First-principles data

Calculations on In_Ge in rutile GeO2 (BTE-RTA, T = 300 K, q = -1, n_def = 1e20 cm⁻³, carrier-phonon scattering not included) with HSE06 (partly with r²SCAN force constants) + T-matrix and Boltzmann transport (remark: the same calculation in r2SCAN missed its lab check on dopants that give free carriers; the defect's scattering is probably a little low) yield a phonon frequency f_50 at 50% of the accumulated κ_ph of 3.8 THz and a MFP below which phonons contribute 50% of the lattice thermal conductivity of 65 nm.
Calculations on (Zn, Ti)-codoped w-Al0.67Sc0.33N with Zn on 2.08% and Ti on 2.08% of cation sites (fully relaxed, single Al30Sc16TiZnN48 SQS) with PBEsol yield an open-circuit LA velocity along c, v_L^D of 8.28 km/s.
With HSE06 ΔSCF on r²SCAN+rVV10 geometries, we obtain for a C atom (bonded to 3 H and C; one of 3 alike) of intact adsorbed GaEt3 on β-Si3N4 (0001) facet functionalized with NH2 at 6.0/nm² and NH at 6.0/nm² (at a coverage of 0.67/nm²) (remark: not checked against measurements) a C 1s BE shift from TEGa vapor (reference atom: C bonded to 3 H and C) of -1.89 eV.
With CCSD(T)//ωB97X-D3(BJ), we obtain for the dissociative attachment process e + SiOI2 → O + SiI2⁻ in the gas phase (remark: not checked against measurements) a thermodynamic threshold (T = 0 K) of 3.71 eV.